Calculated properties

| Formula | Functional | Remark | Thermochemical threshold at 0 K [eV] |
|---|---|---|---|
| gas-phase electron-impact reaction e + Co(SiH3)(CO)2 → Co(SiH3)(CO)⁺ + CO + 2e with rearrangement of the cation | r²SCAN-D4//ωB97X-D3(BJ) | not checked against measurements; a ground state's spin is unsure | 8.80 |
| gas-phase dissociative ionization e⁻ + Zr(NCO)(NMe2)3 → Zr(NMe2)3⁺ + NCO + 2 e⁻ | PBE0-D3(BJ)//ωB97X-D3(BJ) | not checked against measurements | 10.53 |